Within r²SCAN+rVV10 with HSE06 band edges, a Cl atom occupying a S lattice site in 2H-SnS₂ (optimal growth conditions for forming the defect) (remark: further charges may be stable) is found to have a formation energy with Fermi level at valence band top (charge +1) of -1.21 eV.
Within r²SCAN+rVV10 with HSE06 band edges, a vacant C site in C₂₀H₁₀BF₂N₃S₄ (P1̄) (Wyckoff 2i, x = 0.26, y = 0.98, z = 0.23, at equilibrium with the decomposition phases) is found to have a formation energy with Fermi level at valence band top (charge 0) of 0.52 eV.